Within r²SCAN+U+rVV10, by a search for non-collinear orders, copper(II) diselenite [C2/c] is found to have a net moment with spins free to turn of 0.00 μB per formula unit.
Within r²SCAN+U, by a search for non-collinear orders, Fe15ScO24 [R-3] is found to have a net moment with spins free to turn of 0.00 μB per formula unit.
Within r²SCAN+U, by a search for non-collinear orders, Na3SrCrW2ReO12 [P2/c] is found to have a net moment with spins free to turn of 1.43 μB per formula unit.
Cu5MnRh6O13 [P-6m2] was studied in r²SCAN+U, by a search for non-collinear orders, where its net moment with spins free to turn equals 0.00 μB per formula unit.
Mn3WN4 [Pmn2_1] was studied in r²SCAN, by a search for non-collinear orders, where its net moment with spins free to turn equals 0.00 μB per formula unit.
Within r²SCAN+U+rVV10, by a search for non-collinear orders, Fe3Sb2O7Br [R3m] is found to have a net moment with spins free to turn of 0.00 μB per formula unit.
Within r²SCAN+U, by a search for non-collinear orders, Na4CrOsW2O12 [P-1] is found to have a net moment with spins free to turn of 0.00 μB per formula unit.
BaFe6O10 [F23] was studied in r²SCAN+U, by a search for non-collinear orders, where its net moment with spins free to turn equals 0.00 μB per formula unit.
TbCr3Te3 [P-3m1] was studied in LDA, by a search for non-collinear orders (remark: 4f moments left out), where its net moment with spins free to turn equals 0.00 μB per formula unit.
Within r²SCAN, by a search for non-collinear orders, Mn2NiGe [I-4m2] is found to have a net moment with spins free to turn of 0.00 μB per formula unit.
Ni2MoO6 [P1] was studied in r²SCAN+U, by a search for non-collinear orders, where its net moment with spins free to turn equals 2.00 μB per formula unit.
Within r²SCAN+U, by a search for non-collinear orders, AgMnF6 [P-1] is found to have a net moment with spins free to turn of 2.00 μB per formula unit.
FeI [F-43m] was studied in r²SCAN+U+rVV10, by a search for non-collinear orders, where its net moment with spins free to turn equals 0.00 μB per formula unit.
Within r²SCAN, by a search for non-collinear orders, ScFeAsTe [P3m1] is found to have a net moment with spins free to turn of 0.00 μB per formula unit.
RbSrFe3O6 [P21] was studied in r²SCAN+U, by a search for non-collinear orders, where its net moment with spins free to turn equals 0.00 μB per formula unit.
Within r²SCAN+U, by a search for non-collinear orders, CuFeSc2O5 [Pna2_1] is found to have a net moment with spins free to turn of 0.00 μB per formula unit.